Computed values

With rev-vdW-DF2, we obtain for Ta(CH3OH)(CH3O)2(NH2)* on the N-terminated ε-TaN(10-11) surface a Ta-N bond length of the adsorbed species of 2.18 Å.